Calculated properties

Task: estimate the r²SCAN+rVV10 result for the reaction MoF6 → MoF5* + F* at a full inhibitor layer of butanethiol (bound by BuSH → C4H9S* + ½ H2; 6.1 per nm²), less one molecule per cell, on bare W(110) (1.48 nm² cell) (remark: not checked against measurements; an unconfirmed saddle; the inhibitors move aside, over an unknown barrier; the reference layer relaxed to a lower form).
Answer: ΔE‡ relative to the separated reactants -3.37 eV, barrier height measured from the adsorbed state 0.27 eV and ΔE‡ shift of the TS level by the inhibitor (inhibited − uninhibited, best site on each) -0.13 eV

Q: What does rev-vdW-DF2//r²SCAN+rVV10 give for the reaction HfCl4 → HfCl4* (between the inhibitors) at a full inhibitor layer of phenylphosphonic acid (bound by PhPO3H2 → PC6H6O3* + ½ H2; 4.7 per nm²), less one molecule per cell, on pristine Cu(111) (in-plane cell area 1.48 nm²) (remark: not checked against measurements; the inhibitors move aside, over an unknown barrier; the top may be a constrained point on the way into the layer)?
A: The ΔE‡ relative to the separated reactants is -0.06 eV and the barrier height measured from the adsorbed state is 0.42 eV.

Q: What does r²SCAN+rVV10 give for the reaction HfCp2Me2 → C12H15Hf* + H* (by C-H scission; HfCp2Me2 = bis(cyclopentadienyl)dimethylhafnium) at a full inhibitor layer of butanethiol (bound by BuSH → C4H9S* + ½ H2; 5.7 per nm²) on pristine Ru(0001) (in-plane cell area 1.57 nm²) (remark: not checked against measurements; from a constrained structure, not a true saddle; the inhibitors move aside, over an unknown barrier)?
A: The ΔE‡ relative to the separated reactants is 4.93 eV, the barrier height measured from the adsorbed state is 5.48 eV and the ΔE‡ shift of the TS level by the inhibitor (inhibited − uninhibited, best site on each) is 6.32 eV.

Task: estimate the r²SCAN+rVV10 result for the reaction Hf(NMe2)4 → HfC8H24N4(H)* (in which the surface's O-H bond parts, with what it took from the surface in brackets; Hf(NMe2)4 = tetrakis(dimethylamido)hafnium) at a full inhibitor layer of 1,2-ethanedithiol (bound by ethanedithiol + OH* → C2H5S2* + H2O; 3.3 per nm²) on OH-terminated amorphous HfO2 (6.7 OH nm⁻²) (in-plane cell area 1.19 nm²) (remark: not checked against measurements; one patch of a glass that a learned potential made).
Answer: ΔE‡ relative to the separated reactants -0.46 eV and barrier height measured from the adsorbed state 0.39 eV

Task: estimate the optB88-vdW//r²SCAN+rVV10 result for the reaction [C4H10N]* + Mo(CO)6 → [C4H10N]Mo(CO)5* + CO at a full inhibitor layer of butylamine (bound by BuNH2 → C4H10N* + ½ H2; 5.6 per nm²) on pristine TiN(100) (in-plane cell area 1.78 nm²) (remark: not checked against measurements; from a constrained structure, not a true saddle).
Answer: ΔE‡ relative to the separated reactants 3.59 eV

Q: What does HSE06-D3(BJ)//r²SCAN+rVV10 give for the reaction CoCp(CO)2 → Co(C5H5)(CO)* + CO (CoCp(CO)2 = dicarbonyl(cyclopentadienyl)cobalt) at a full inhibitor layer of acetic acid (bound by AcOH + OH* → C2H3O2* + H2O; 0.7 per nm²) on SiOCH model surface of methylated a-SiO2 (2.8 Si-CH3/nm², 1.4 OH/nm²) (in-plane cell area 1.45 nm²) (remark: not checked against measurements; its electronic state is in doubt; one patch of a glass that a learned potential made; the slab may have a lower form)?
A: The ΔE‡ relative to the separated reactants is 1.09 eV, the barrier height measured from the adsorbed state is 1.86 eV and the ΔE‡ shift of the TS level by the inhibitor (inhibited − uninhibited, best site on each) is 0.02 eV.